1. MnZnF4 [Cmmm, no. 65]: PBE formation energy per atom -2.3 eV atom⁻¹
2. In3GaO6 [R3, no. 146], +2.25% shear strain between [0001] and [11-20]: PBE calculated direct band gap 1.246 eV